Simulation summary

Task: estimate the DFT-r2SCAN result for a pair of hydrogen and nitrogen interstitials in molybdenum (No. 229) (108-site supercell, pair separation 3.56 Å, 1 common host neighbor, H coordinated by 4 Mo and N by 6 Mo) (remark: not checked against measurements; the interaction reaches far, so further shells and periodic images may matter).
Answer: E_bind (> 0 attractive, < 0 repulsive) 0.060 eV

Task: estimate the r2SCAN-D4//ωB97X-D3(BJ) result for dissociative electron capture by gaseous SnH(NH2)2 to give Sn(NH2)2 + H⁻ (remark: not checked against measurements).
Answer: reaction threshold energy from thermochemistry at 0 K 0.49 eV

Q: What does r2SCAN on r2SCAN+rVV10 geometries give for a Mo atom (in ClMoO2; bonded to 2 O and Cl, and to O and F of the surface) of reacted MoO2Cl2 (split into ClMoO2 (on F, O and Zn) and Cl (on Zn)) on fluorinated wurtzite ZnO(10-10), with 11.9 F per nm² (surface coverage 0.75 nm⁻²) (remark: the surface is metastable, as it has a lower form; other products may be lower)?
A: The ground-state QTAIM charge of Mo is 2.59 e.

Task: estimate the r2SCAN on r2SCAN+rVV10 geometries result for a C atom (in C2H6In; bonded to 3 H and In, and to Ti of the surface) of reacted InMe3 (split into C2H6In (on Si and Ti) and CH3 (on Si)) on bare (001) surface of C54-TiSi2 (surface coverage 0.64 nm⁻²) (remark: the thin slab distorts; the surface is metastable, as it has a lower form; other products may be lower).
Answer: ground-state QTAIM charge of C -0.46 e, final-state partial charge on C from Bader analysis, including the charge of the core hole -1.24 e and change in adsorbate Bader electron population from the ground state to the core-hole state (overestimates electron transfer) 0.57

Q: What does transition-state theory on PBE0-D3(BJ) give for the gas-phase reaction Rh(hfac)(cod) + H2 → RhH(cod) + Hhfac (cod: 1,5-cyclooctadiene, hfac: hexafluoroacetylacetonato) (remark: not checked against measurements; the saddle lies below the separated products; oxidative addition wasn't searched)?
A: The log10 of the reaction frequency per molecule (s⁻¹) in 100 Pa of co-reactant at 200 °C is -9.9, the log10 of the reaction frequency per molecule (s⁻¹) in 100 Pa of co-reactant at 300 °C is -6.2 and the log10 of the reaction frequency per molecule (s⁻¹) in 100 Pa of co-reactant at 400 °C is -3.6.

Task: estimate the ωB97X-D3(BJ) result for gaseous ClCO⁻ (singlet, in loosely held pieces, anion of: chloroformyl radical).
Answer: C partial atomic charge (Hirshfeld) 0.01 e, O partial atomic charge (Hirshfeld) -0.16 e and Cl partial atomic charge (Hirshfeld) -0.86 e

Task: estimate the rev-vdW-DF2 result for dissociation of adsorbed SiBrCH3 into SiCH3* and Br* on Si-terminated t-MoSi2(112) (tetragonal) (remark: this method missed its lab check).
Answer: reaction barrier measured from the adsorbed reactant 0.20 eV

Task: estimate the DFT-r2SCAN result for an O atom (bonded to 1 In, 1 Ga and 1 Zn at 1.85 to 2.09 Å) in non-crystalline In–Ga–Zn oxide with [In]:[Ga]:[Zn] = 1:2:1 (pristine, quenched model 2) (remark: such values missed their lab check; a learned potential made the glass).
Answer: ¹⁷O quadrupole coupling C_Q (eQV_zz/h) 5.07 MHz and asymmetry parameter η of the electric field gradient tensor 0.54

Q: What does RPBE give for a pseudomorphic Pd overlayer on bare θ-TaN(0001)-Ta (remark: the same calculation in r2SCAN+rVV10 missed its lab check on wetting)?
A: The binding energy per atom of the first monolayer relative to free atoms (positive = bound) is 4.36 eV.

Q: What does ωB97M-V//ωB97X-D3(BJ) give for ReF5⁻(g) → ReF4⁻(g) + F(g) (remark: not checked against measurements; a ground state's spin is unsure)?
A: The D(0 K) is 4.28 eV.

Task: estimate the DFT-r2SCAN result for an O atom (bonded to 1 Ga and 2 Zn; 3.68 Å from the defect) at an O vacancy (charge +2; the missing O was bonded to 2 Ga and 1 Zn; nearest metals Ga at 2.3 Å, Zn at 2.6 Å, Ga at 3.0 Å, Ga at 3.4 Å and Zn at 3.4 Å) in amorphous InGaZnO4 (remark: such values missed their lab check; a learned potential made the glass).
Answer: ¹⁷O quadrupole coupling C_Q (eQV_zz/h) 5.46 MHz and asymmetry parameter η of the electric field gradient tensor 0.54

Q: What does scalar-relativistic r2SCAN give for the isolated neutral Ru–In diatomic system (lowest unrestricted SCF solution located)?
A: The net unpaired electron count at an internuclear distance of 0.8 Å is 1, the net unpaired electron count at an internuclear distance of 0.9 Å is 1, the net unpaired electron count at an internuclear distance of 1 Å is 1, the net unpaired electron count at an internuclear distance of 1.1 Å is 1, the net unpaired electron count at an internuclear distance of 1.2 Å is 1 and the net unpaired electron count at an internuclear distance of 1.3 Å is 1.